Q: What does GGA-PBEsol give for Sn2Au7Rb3Cs (R3m)?
A: The mean atomic volume is 30.0 Å^3/atom.